Simulation summary

crystal & space group & functional & result \\
\hline
CrCoPt2 & I4/mmm & r2SCAN & average Bader volume of Cr 9.5 Å3; average Bader volume of Co 10.6 Å3; average Bader volume of Pt 17.6 Å3 \\
C18H22N4O4 & P-1 & r2SCAN+rVV10 & average Bader volume of C 8.8 Å3; average Bader volume of H 5.8 Å3; average Bader volume of O 17.8 Å3; average Bader volume of N 13.9 Å3 \\